Simulation summary

Q: What does r²SCAN give for Ta3N5 (Cmcm)?
A: The rms displacement of N along one axis at 0 K is 5.2 pm, the rms displacement of N along one axis at 300 K is 6.9 pm, the rms displacement of Ta along one axis at 0 K is 2.7 pm and the rms displacement of Ta along one axis at 300 K is 5.4 pm.

Task: estimate the r²SCAN result for Mo₂S₃Te (P3m1).
Answer: rms displacement of S along one axis at 0 K 4.5 pm, rms displacement of S along one axis at 300 K 7.7 pm, rms displacement of Mo along one axis at 0 K 3.2 pm, rms displacement of Mo along one axis at 300 K 6.7 pm, rms displacement of Te along one axis at 0 K 3.3 pm and rms displacement of Te along one axis at 300 K 7.4 pm

Task: estimate the r²SCAN result for indium sulphide (In₂S₃) (Cc).
Answer: rms displacement of S along one axis at 0 K 5.7 pm, rms displacement of S along one axis at 300 K 13.0 pm, rms displacement of In along one axis at 0 K 4.4 pm and rms displacement of In along one axis at 300 K 12.5 pm

Task: estimate the r²SCAN result for Al₄B₆O₁₅ (R3).
Answer: rms displacement of B along one axis at 0 K 5.1 pm, rms displacement of B along one axis at 300 K 6.8 pm, rms displacement of O along one axis at 0 K 5.1 pm, rms displacement of O along one axis at 300 K 7.2 pm, rms displacement of Al along one axis at 0 K 4.2 pm and rms displacement of Al along one axis at 300 K 6.0 pm

Q: What does r²SCAN give for pirquitasite (AZTS) (I4̄)?
A: The rms displacement of Sn along one axis at 0 K is 4.0 pm and the rms displacement of Sn along one axis at 300 K is 10.6 pm.

Task: estimate the r²SCAN result for stannic selenite (Sn(SeO₃)₂) (P2₁/c).
Answer: rms displacement of O along one axis at 0 K 6.6 pm, rms displacement of O along one axis at 300 K 13.5 pm, rms displacement of Se along one axis at 0 K 4.0 pm, rms displacement of Se along one axis at 300 K 9.7 pm, rms displacement of Sn along one axis at 0 K 3.4 pm and rms displacement of Sn along one axis at 300 K 9.0 pm

Q: What does r²SCAN give for Ga4SiO8 (C2/m)?
A: The rms displacement of O along one axis at 0 K is 5.2 pm, the rms displacement of O along one axis at 300 K is 7.3 pm, the rms displacement of Si along one axis at 0 K is 4.2 pm, the rms displacement of Si along one axis at 300 K is 6.4 pm, the rms displacement of Ga along one axis at 0 K is 3.5 pm and the rms displacement of Ga along one axis at 300 K is 6.1 pm.

Task: estimate the r²SCAN result for AuBaFSe (Cmme).
Answer: rms displacement of F along one axis at 0 K 6.7 pm, rms displacement of F along one axis at 300 K 11.9 pm, rms displacement of Se along one axis at 0 K 4.5 pm, rms displacement of Se along one axis at 300 K 11.8 pm, rms displacement of Ba along one axis at 0 K 3.9 pm and rms displacement of Ba along one axis at 300 K 10.4 pm